First-principles data

At the r²SCAN+rVV10 level, Sr₂AlGeAs [P2₁/m, No. 11] shows a shear modulus μ of 21.1 GPa, a modulus of elasticity of 53.1 GPa, a Poisson coefficient of 0.26, a crystal density of 3.96 g cm⁻³, a bulk modulus of 35.6 GPa and a universal anisotropic index of 0.67.